crystal & symmetry & case & theory & near-Fermi-level density of states (DOS, window half-width ≈ 0.2 eV) [states/eV per atom] \\
\hline
SnPb$_2$SiAs$_4$ & I-4 & same cell size and shape as Cd$_2$SnSiAs$_4$ & BEEF-vdW & 0.295 \\